Calculated properties

compound, space group, system, theory, result
ScZr3N, Pm-3m, dilute Te impurity, DFT-r2SCAN, heat of solution of Te -0.69 eV; heat of solution of Te at saturation 1.81 eV; change of volume by one atom of Te -2.1 Å³
Nb3Ga2, P4/mbm, dilute Te solute, DFT-r2SCAN, heat of solution of Te 0.02 eV; heat of solution of Te at saturation 1.05 eV; change of volume by one atom of Te 7.5 Å³; binding energy of Te with a vacancy 1.33 eV
fluorite-type CoSi2, Fm-3m, dilute Te solute, DFT-r2SCAN, heat of solution of Te 1.93 eV; heat of solution of Te at saturation 1.98 eV; change of volume by one atom of Te 10.5 Å³; binding energy of Te with a vacancy 0.57 eV